We ran r²SCAN+rVV10 on triclinic Fe3TaSe5 (P-1) (remark: the magnetic order is undecided) and found that its net magnetic moment is 0.28 μB/atom.